DFT results

| formula | space group | theory | result |
|---|---|---|---|
| TlHg2InCl4 | P1, No. 1 | r²SCAN+rVV10 | mean Bader basin volume (Tl) 30.1 Å³; mean Bader basin volume (Hg) 34.2 Å³; mean Bader basin volume (In) 16.1 Å³; mean Bader basin volume (Cl) 30.0 Å³ |
| Rb3Ti2Br9 | Cmc2_1, No. 36 | r²SCAN+U+rVV10 | mean Bader basin volume (Rb) 29.2 Å³; mean Bader basin volume (Ti) 10.3 Å³; mean Bader basin volume (Br) 37.1 Å³ |
| IrNb3(PO4)6 | R3, No. 146 | r²SCAN | mean Bader basin volume (Ir) 13.3 Å³; mean Bader basin volume (Nb) 8.8 Å³; mean Bader basin volume (P) 2.8 Å³; mean Bader basin volume (O) 16.1 Å³ |
| C18H28Cl4N4O10S2Zn | P-1, No. 2 | r²SCAN+rVV10 | mean Bader basin volume (Cl) 27.2 Å³ |
| AgAl | Pmmn, No. 59 | r²SCAN | mean Bader basin volume (Ag) 20.1 Å³; mean Bader basin volume (Al) 12.6 Å³ |
| pentlandite Co8FeS8 | - | r²SCAN | mean Bader basin volume (Co) 10.3 Å³; mean Bader basin volume (Fe) 9.7 Å³; mean Bader basin volume (S) 16.9 Å³ |
| MgZr2TiC | P4/mmm, No. 123 | r²SCAN | mean Bader basin volume (Mg) 7.0 Å³; mean Bader basin volume (Zr) 23.5 Å³; mean Bader basin volume (Ti) 17.6 Å³; mean Bader basin volume (C) 18.4 Å³ |
| BaMn(PO4)ClF | P2_1/c, No. 14 | r²SCAN+U | mean Bader basin volume (Ba) 24.1 Å³; mean Bader basin volume (Mn) 8.2 Å³; mean Bader basin volume (P) 2.7 Å³; mean Bader basin volume (O) 14.0 Å³; mean Bader basin volume (Cl) 28.8 Å³; mean Bader basin volume (F) 14.1 Å³ |
| Sr2Cu12Zn5 | R-3m, No. 166 | r²SCAN | mean Bader basin volume (Sr) 17.3 Å³; mean Bader basin volume (Cu) 14.9 Å³; mean Bader basin volume (Zn) 13.5 Å³ |
| Ba3MgPa2O9 | P-3m1, No. 164 | r²SCAN | mean Bader basin volume (Ba) 23.9 Å³; mean Bader basin volume (Mg) 4.8 Å³; mean Bader basin volume (Pa) 15.0 Å³; mean Bader basin volume (O) 14.9 Å³ |
| CH6CdCl3N3 | Pnma, No. 62 | r²SCAN+rVV10 | mean Bader basin volume (Cd) 15.6 Å³; mean Bader basin volume (C) 4.5 Å³; mean Bader basin volume (N) 18.2 Å³; mean Bader basin volume (H) 3.2 Å³; mean Bader basin volume (Cl) 32.2 Å³ |
| Ni2Ir | P-3m1 | r²SCAN | mean Bader basin volume (Ni) 10.8 Å³; mean Bader basin volume (Ir) 14.9 Å³ |
| ordered LaGa3.5Al0.5 | P-4m2, No. 115 | r²SCAN | mean Bader basin volume (La) 23.5 Å³; mean Bader basin volume (Ga) 20.5 Å³; mean Bader basin volume (Al) 13.4 Å³ |
| RbTl4I5 | Immm | r²SCAN+rVV10 | mean Bader basin volume (Rb) 29.4 Å³; mean Bader basin volume (Tl) 34.2 Å³; mean Bader basin volume (I) 53.1 Å³ |
| ScMn4As2 | P4_2/mnm, No. 136 | r²SCAN | mean Bader basin volume (Sc) 12.0 Å³; mean Bader basin volume (Mn) 13.0 Å³; mean Bader basin volume (As) 22.0 Å³ |
| Pd2Sn4Sb | R-3m | r²SCAN | mean Bader basin volume (Pd) 20.9 Å³; mean Bader basin volume (Sn) 24.1 Å³; mean Bader basin volume (Sb) 30.5 Å³ |
| RaCeMn2O5 | P4/mmm, No. 123 | r²SCAN+U | mean Bader basin volume (Ra) 25.0 Å³; mean Bader basin volume (Ce) 16.2 Å³; mean Bader basin volume (Mn) 9.9 Å³; mean Bader basin volume (O) 13.0 Å³ |
| Zr4IrAg | P4/mmm, No. 123 | r²SCAN | mean Bader basin volume (Zr) 18.3 Å³; mean Bader basin volume (Ir) 25.0 Å³; mean Bader basin volume (Ag) 24.3 Å³ |
| LaMoF6 | C2/m | r²SCAN+U | mean Bader basin volume (La) 18.2 Å³; mean Bader basin volume (Mo) 13.4 Å³; mean Bader basin volume (F) 13.7 Å³ |
| titanium(III) oxide | Cc, No. 9 | r²SCAN+U | mean Bader basin volume (Ti) 8.5 Å³; mean Bader basin volume (O) 13.4 Å³ |
| Fr2SnS4 | C2/m, No. 12 | r²SCAN+rVV10 | mean Bader basin volume (Fr) 43.4 Å³; mean Bader basin volume (Sn) 19.1 Å³; mean Bader basin volume (S) 34.1 Å³ |
| C10H6N8 | P2_1/c, No. 14 | r²SCAN+rVV10 | mean Bader basin volume (C) 8.5 Å³; mean Bader basin volume (H) 6.0 Å³; mean Bader basin volume (N) 14.5 Å³ |
| CsTe2Se | P-1, No. 2 | r²SCAN+rVV10 | mean Bader basin volume (Cs) 40.1 Å³; mean Bader basin volume (Te) 41.2 Å³; mean Bader basin volume (Se) 37.4 Å³ |
| Ag5In4 | P-1, No. 2 | r²SCAN | mean Bader basin volume (Ag) 19.7 Å³; mean Bader basin volume (In) 20.5 Å³ |
| Ni7Pd2As2 | P-1, No. 2 | r²SCAN | mean Bader basin volume (Ni) 10.9 Å³; mean Bader basin volume (Pd) 15.3 Å³; mean Bader basin volume (As) 13.8 Å³ |
| Mn2ScO6 | P-31m, No. 162 | r²SCAN+U | mean Bader basin volume (Mn) 6.4 Å³; mean Bader basin volume (Sc) 8.5 Å³; mean Bader basin volume (O) 11.8 Å³ |
| Mg3Cu2Ga9 | Immm, No. 71 | r²SCAN | mean Bader basin volume (Mg) 6.8 Å³; mean Bader basin volume (Cu) 15.7 Å³; mean Bader basin volume (Ga) 20.4 Å³ |
| La6GeP4 | Cmcm, No. 63 | r²SCAN+rVV10 | mean Bader basin volume (La) 25.0 Å³; mean Bader basin volume (Ge) 40.9 Å³; mean Bader basin volume (P) 32.5 Å³ |
| Y3Mg4Rh4 | Immm | r²SCAN | mean Bader basin volume (Y) 16.3 Å³; mean Bader basin volume (Mg) 6.9 Å³; mean Bader basin volume (Rh) 35.9 Å³ |
| molybdenum diselenide | P-6m2, No. 187 | r²SCAN+rVV10 | mean Bader basin volume (Mo) 13.8 Å³; mean Bader basin volume (Se) 26.9 Å³ |
| Sr2NiSb2 | C2/m, No. 12 | r²SCAN+rVV10 | mean Bader basin volume (Sr) 20.8 Å³; mean Bader basin volume (Ni) 21.1 Å³; mean Bader basin volume (Sb) 40.6 Å³ |
| Ba2Pt6GaB | R-3m, No. 166 | r²SCAN | mean Bader basin volume (Ba) 23.0 Å³; mean Bader basin volume (Pt) 21.4 Å³; mean Bader basin volume (Ga) 13.8 Å³; mean Bader basin volume (B) 6.2 Å³ |